- In₁₅GeIrSi₇O₄₀ in P1: r²SCANh calculated band gap with spin-orbit coupling 1.59 eV
- TaV₁₃S₂₆ in P3̄, (001) slab: DFT (r2SCAN) adsorption energy of whole CH4 in r2SCAN -0.25 eV